Crystal & Case & Functional & Remark & O 1s BE shift (initial state only) vs. mean O BE of the defect-free film [eV] & Change in the atom's initial-state O 1s binding energy on introducing the defect [eV] \\
\hline
amorphous InGaZnO$_{4}$ cooled from the melt at 270 K/ps & O atom (neighbours Ga at 1.88 Å (which has 5 O), In at 2.15 Å (5 O), Ga at 2.15 Å (5 O); 2.63 Å from the defect) at an O vacancy holding one H (charge +1; as H on metal; the missing O was bonded to 1 In, 1 Ga and 2 Zn; nearest metals Ga at 1.9 Å, In at 2.2 Å, Zn at 2.3 Å, Zn at 2.5 Å and Zn at 3.6 Å) & r²SCAN & not checked against measurements; a learned potential made the glass; includes a lasting rearrangement of the glass; without the cell's charged background, about 0.2 eV higher per unit of positive charge; with the core hole its sign may differ & -0.02 & 0.46 \\